Formula  Space group  System  Functional  Remark  Result
cubic indium nitride  -  Br on the N site, 1 in 16  DFT (PBEsol)  doubtful  net spin moment of the cell 0.491 μB; largest spin moment on one atom 0.017 μB
trirutile-type magnesium tantalate  -  Te on the Ta site, 1 in 8  DFT (PBEsol)  doubtful  net spin moment of the cell 0.332 μB; largest spin moment on one atom 0.065 μB
NiMnSe2O8  No. 164  neutral Se-site vacancy, 36-atom cell  optB88-vdW+U  not the ground state; doubtful  net spin moment of the cell 15 μB; largest spin moment on one atom 3.969 μB
GaAl5P6  R3  neutral P vacancy (site 2 of 4), 48-atom cell  DFT (PBEsol)  -  net spin moment of the cell 1 μB; largest spin moment on one atom 0.162 μB
Ti3Si5C8  No. 6  N on the C site (site 3 of 8), 1 in 16  DFT (r2SCAN)  -  net spin moment of the cell 1 μB; largest spin moment on one atom 0.122 μB
Ba4Au2AsP  P2/m  neutral Cu interstitial, 32-atom cell  DFT (r2SCAN)  doubtful  net spin moment of the cell 0.005 μB; largest spin moment on one atom 0.000 μB
MgGeAs2  I-42d  V substituting for Mg, 1 in 10  DFT (PBEsol)  -  net spin moment of the cell 3 μB; largest spin moment on one atom 2.099 μB
SrLa2ZrO6  R3  V substituting for Zr, 1 in 4  AM05+U  -  net spin moment of the cell 1 μB; largest spin moment on one atom 0.996 μB
Li9NS3  No. 221  neutral antisite N on the S sublattice, 52-atom cell  PBEsol+SOC  -  net spin moment of the cell 0.999 μB; largest spin moment on one atom 0.397 μB; largest orbital moment on one atom, in size 0.002 μB
Ba2HFBr2  P-4m2  Se substituting for Br, 1 in 8  DFT (PBEsol)  -  net spin moment of the cell 1 μB; largest spin moment on one atom 0.254 μB
CsFeI4  P21/c  Te substituting for I (site 4 of 4), 1 in 16  r2SCAN+rVV10  not the ground state  net spin moment of the cell 19 μB; largest spin moment on one atom 3.717 μB
CoPt2Pd  P4/mmm  Au substituting for Pd, 1 in 8  MS0  doubtful  net spin moment of the cell 20.16 μB
KBC4N4  No. 88  neutral K-site vacancy, 40-atom cell  DFT (LDA)  -  net spin moment of the cell 0.982 μB; largest spin moment on one atom 0.072 μB
NbRbOBr4  No. 5  Ba on the Rb site, 1 in 4  MGGAC  -  net spin moment of the cell 1.014 μB; largest spin moment on one atom 0.418 μB
Ga2S2Te  No. 109  Co on the Ga site, 1 in 16  DFT (PBEsol)  -  net spin moment of the cell 2 μB; largest spin moment on one atom 1.403 μB
CaWO4  C2/c  Mn substituting for W, 1 in 4  DFT (PBEsol)  doubtful: it relaxed to a cell whose proportions differ from the given one's by over 8%  net spin moment of the cell 1 μB; largest spin moment on one atom 0.727 μB